Calculated properties

Formula & Symmetry & Case & Functional & Remark & Result \\
\hline
hexagonal Al5AuY3 & P-62m & - & r2SCAN & - & mean atomic volume 20.9 Å^3/atom \\
tetragonal AuCsCl2F & I4/mmm & - & PBE & - & heat of formation -1.30 eV atom⁻¹ \\
cubic AlCu2Li & Fm-3m & - & r2SCAN & - & heat of formation -0.21 eV atom⁻¹ \\
tetragonal TcTi2 & P4/mmm & - & r2SCAN & - & calculated density 6.85 g/cm³; energy above the convex hull of competing phases 43 meV per atom; cohesive energy per atom 5.57 eV atom⁻¹; density of states at the Fermi energy 1.07 per eV per atom \\
monoclinic Cu3Sr2O6 & C2/m & - & PBE & - & mean atomic volume 14.7 Å^3/atom \\
rhombohedral Co3Cu3O8 & R-3m & - & r2SCAN+U & - & max. atomic moment 2.33 Bohr magnetons; volume magnetization μ0M 0.00 T; magnitude of the spin polarisation P at the Fermi energy 19 %; energy of the lowest non-ferromagnetic order relative to the ferromagnetic state -92 meV per magnetic atom \\
cubic Al3Co4Fe & Im-3m & - & r2SCAN & - & calculated density 6.85 g/cm³; energy above the convex hull of competing phases 36 meV per atom; cohesive energy per atom 4.72 eV atom⁻¹; density of states at the Fermi energy 0.37 per eV per atom \\
SrTmCuTe3 & Cmcm & - & PBE & - & calculated density 6.57 g/cm³; energy above the convex hull of competing phases -12 meV per atom \\
trigonal ZrFeI & P-3m1 & - & r2SCAN+rVV10 & the magnetic order is undecided & max. atomic moment 1.89 Bohr magnetons; volume magnetization μ0M 0.17 T; magnitude of the spin polarisation P at the Fermi energy 11 %; energy of the lowest non-ferromagnetic order relative to the ferromagnetic state 0.0 meV per magnetic atom \\
triclinic Al3Fe4LaO12 & P1 & - & r2SCAN+U & - & max. atomic moment 3.96 Bohr magnetons; volume magnetization μ0M 0.59 T; energy of the lowest non-ferromagnetic order relative to the ferromagnetic state -43 meV per magnetic atom \\
KAgS & P63/mmc & compare: structure & RPBE against the same structure & - & RPBE energy relative to the lower-energy structure reported for its trial 101 meV per atom \\
tetragonal AlCuSr2O4 & P4/mmm & - & r2SCAN+rVV10 & - & heat of formation -2.72 eV atom⁻¹ \\
cubic GaIrW & F-43m & - & PBE & - & magnetic moment per atom 0.00 μ_B/atom \\
tetragonal VCuCl4 & I-4 & - & PBE & - & magnetic moment per atom 0.33 μ_B/atom \\
Cs3LuCl6 & R-3c & - & HSE06 & - & heat of formation -2.32 eV atom⁻¹ \\
trigonal Si4P3H7 & P31m & - & HSE06 & - & calculated smallest valence-to-conduction band separation at the same k-point 3.88 eV \\